r2SCAN run on Sc5Si3 in P63/mcm, Bi substituting for Sc (15-fold site), 1 in 20 finished: lattice parameter a = 7.914 Å, c lattice constant = 5.841 Å, average nearest-neighbor distance at the 15-coordinate dopant site = 3.338 Å, atomic volume change ΔΩ/Ω_0 = 0.836 %
r2SCAN run on TaNb3C2 in Pmn21 finished: lattice parameter a = 3.087 Å, b = 10.95 Å, c lattice constant = 4.966 Å